r2SCAN gives Zn4BeSe3Te2 (#44) (-1.5% strain along the [010] axis, no transverse cell relaxation) a softest optical mode frequency at q = 0 (negative if unstable) of 46.89 cm⁻¹, an average electronic part of the relative permittivity of 6.851 and a directionally averaged long-wavelength refractive index of 2.617.
HSE06 gives AlNaSe2 (#15) a softest optical mode frequency at q = 0 (negative if unstable) of 58.31 cm⁻¹.